| Crystal | System | Functional | Remark | Local spin population from Voronoi analysis [electrons] |
|---|---|---|---|---|
| diamond cubic Si | vacancy–oxygen complex (V(Si)–O(i)), charge +1, spin 1/2, about C2v symmetry, nucleus: Si with 4 Si at 2.35 Å, 3.86 Å from the atom with the most spin, mean of 2 alike | PBEsol on HSE06 geometries | another electronic state than HSE06's | 0.002 |